First-principles data

DFT (LDA) gives monoclinic Fe3Ni2Pd (C2/m) a near-Fermi-level density of states (DOS, window half-width ≈ 0.2 eV) of 0.974 states/eV per atom, a near-EF spin polarization of -37.66 % and a largest single-site spin moment (m_max) of 2.632 μB.

DFT-PBEsol predicts that orthorhombic KO6Pb2Sc (Amm2) (under an applied pressure of 8 GPa) has a near-Fermi-level density of states (DOS, window half-width ≈ 0.2 eV) of 0.025 states/eV per atom.

DFT-PBEsol predicts that orthorhombic OSV (Pmn21) has a near-Fermi-level density of states (DOS, window half-width ≈ 0.2 eV) of 0.553 states/eV per atom, a near-EF spin polarization of 20.04 % and a largest single-site spin moment (m_max) of 0.713 μB.

DFT-PBE gives monoclinic Co2GaLiO4 (C2/m) (under biaxial strain of +2% in the (001) plane) (remark: doubtful) a near-Fermi-level density of states (DOS, window half-width ≈ 0.2 eV) of 0.068 states/eV per atom.

DFT (r2SCAN) predicts that monoclinic NiPtSi (Pm) has a near-Fermi-level density of states (DOS, window half-width ≈ 0.2 eV) of 0.216 states/eV per atom.

DFT (LDA) predicts that GaP (P63/mmc) (at 1.5 GPa) has a near-Fermi-level density of states (DOS, window half-width ≈ 0.2 eV) of 0.168 states/eV per atom and a mean Fermi velocity ⟨vF⟩ of 2.916 10⁵ m/s.

DFT (r2SCAN) gives Ta3Ge4Si2 (C222) (-1% uniaxial strain along [001]) a near-Fermi-level density of states (DOS, window half-width ≈ 0.2 eV) of 0.340 states/eV per atom, an elastic strain energy of 2.192 meV per atom and a uniaxial stress (tension positive) of -4.433 GPa.

DFT-PBEsol predicts that tetragonal HfSnTe4 (P4/mmm) (under an applied pressure of 1 GPa) has a near-Fermi-level density of states (DOS, window half-width ≈ 0.2 eV) of 0.621 states/eV per atom.

WC gives cubic FeMn (Pm-3m) (uniaxially strained by +3% along [111], zero transverse strain) a near-Fermi-level density of states (DOS, window half-width ≈ 0.2 eV) of 1.160 states/eV per atom, a mean Fermi velocity ⟨vF⟩ of 3.033 10⁵ m/s, a near-EF spin polarization of 51.24 % and a largest single-site spin moment (m_max) of 1.669 μB.

r2SCAN+D3(BJ) predicts that tetragonal Al2BiSb (P4mm) has a near-Fermi-level density of states (DOS, window half-width ≈ 0.2 eV) of 0.135 states/eV per atom.

PBE+D3(BJ) gives trigonal HfSeTe (P-3m1) (fixed MoSeTe cell) a near-Fermi-level density of states (DOS, window half-width ≈ 0.2 eV) of 0.762 states/eV per atom.

DFT (LDA) gives monoclinic SSe2Sn4Te (Pm) (fixed Ge4SSe2Te cell) (remark: doubtful) a near-Fermi-level density of states (DOS, window half-width ≈ 0.2 eV) of 0.066 states/eV per atom.

WC predicts that orthorhombic AlInSb2 (Amm2) (shear strain of +4.5% between the [100] and [010] directions) has a near-Fermi-level density of states (DOS, window half-width ≈ 0.2 eV) of 0.456 states/eV per atom.

rev-vdW-DF2 gives orthorhombic AsClGa2 (Pmn21) (shear strain of +3.38% between the [001] and [010] directions) a near-Fermi-level density of states (DOS, window half-width ≈ 0.2 eV) of 0.055 states/eV per atom.

PBE+D3(BJ) predicts that HfSSe (P63mc) (remark: doubtful) has a near-Fermi-level density of states (DOS, window half-width ≈ 0.2 eV) of 0.105 states/eV per atom.

PW91 predicts that In3GaP4 (Pmmm) (at 3 GPa) (remark: doubtful) has a near-Fermi-level density of states (DOS, window half-width ≈ 0.2 eV) of 0.370 states/eV per atom.